| formula | symmetry | case | functional | remark | result |
|---|---|---|---|---|---|
| scheelite-type CaMoO4 | - | nickel atom occupying a molybdenum lattice site, 1 of 4 replaced | DFT (PBEsol) | doubtful: it relaxed to a cell whose proportions differ from the given one's by over 8% | net spin magnetisation per cell 4 μB; highest spin moment of any atom 1.431 μB |
| Rb3NaW2O8 (rubidium sodium tungsten oxide) | P-3m1 | hydrogen atom occupying an oxygen lattice site (2-fold site), 1 of 16 replaced | DFT (r2SCAN) | - | net spin magnetisation per cell 1 μB |
| stannite-type CdCu2SiTe4 | - | chromium atom occupying a copper lattice site, 1 of 8 replaced | DFT (r2SCAN) | - | net spin magnetisation per cell 5 μB; highest spin moment of any atom 4.098 μB |
| SrMg2H6 (strontium magnesium hydride) | P4/mmm | antimony atom occupying a magnesium lattice site, 1 of 8 replaced | DFT (PBEsol) | - | net spin magnetisation per cell 1 μB; highest spin moment of any atom 0.071 μB |
| Al15Ga6P19Si2 | P1 | far configuration | DFT (LDA) | doubtful | net spin magnetisation per cell 0.004 μB |
| pyrochlore Eu2O7Sn2 | - | neutral oxygen monovacancy (next to 4 Eu), 44-atom supercell | HSEsol | - | net spin magnetisation per cell 50 μB; highest spin moment of any atom 6.207 μB |
| InGaAl2N4 (indium gallium aluminum nitride) | P-42c | magnesium atom occupying an indium lattice site, 1 of 4 replaced | r2SCAN+rVV10 | - | net spin magnetisation per cell 0.998 μB; highest spin moment of any atom 0.172 μB |
| CsGaBiH (cesium gallium bismuth hydride) | P3m1 | neutral hydrogen self-interstitial, 36-atom supercell | optB88-vdW | doubtful | net spin magnetisation per cell 0.248 μB; highest spin moment of any atom 0.036 μB |
| Hf2S3Se | P3m1 | As substituting for S (site 1 of 6), 4.17% As | DFT (PBEsol) | doubtful: the moment doesn't fit the electron count, so bands are partly filled on this k-mesh | net spin magnetisation per cell 0.554 μB; highest spin moment of any atom 0.211 μB |
| CaClInO2 | C2/m | neutral indium monovacancy, 30-atom supercell | DFT (r2SCAN) | - | net spin magnetisation per cell 3 μB; highest spin moment of any atom 0.831 μB |
| PbCd3S4 (lead cadmium sulfide) | Pm | arsenic atom occupying a sulfur lattice site (next to 3 Cd), 1 of 16 replaced | DFT (r2SCAN) | - | net spin magnetisation per cell 1 μB; highest spin moment of any atom 0.270 μB |
| MgVI4 | R-3m | Li substituting for Mg, 1 in 4 | r2SCAN+D3(BJ)-ATM | doubtful: the moment doesn't fit the electron count, so bands are partly filled on this k-mesh | net spin magnetisation per cell 11.19 μB; highest spin moment of any atom 2.734 μB |
| CsCrI3 (cesium chromium iodide) | Pbcn | selenium atom occupying an iodine lattice site (site 1 of 2), 1 of 24 replaced | DFT (PBEsol) | - | net spin magnetisation per cell 31 μB; highest spin moment of any atom 3.711 μB |
| KSnFI2 | P21/m | Te substituting for I (5-fold site), 1 in 12 | rVV10 | doubtful: the moment doesn't fit the electron count, so bands are partly filled on this k-mesh | net spin magnetisation per cell 0.663 μB; highest spin moment of any atom 0.235 μB |
| MnAlF5 (manganese aluminum fluoride) | Cmcm | copper atom occupying a manganese lattice site, 1 of 6 replaced | r2SCAN+rVV10 | doubtful: the moment doesn't fit the electron count, so bands are partly filled on this k-mesh | net spin magnetisation per cell 25.86 μB; highest spin moment of any atom 4.358 μB |
| Sc3GaO6 (scandium gallium oxide) | Cmc21 | neutral gallium monovacancy, 40-atom supercell | TASK | - | net spin magnetisation per cell 3 μB; highest spin moment of any atom 0.686 μB |